DFT results

[SevenNet-l3i5 (machine-learned potential)] F₃IPdTl₂ (Amm2): formation energy = -1.33 eV per atom
[r2SCAN+D3(BJ)] Hf₅SSe₅Te₄ (P3m1): formation energy = -1.35 eV per atom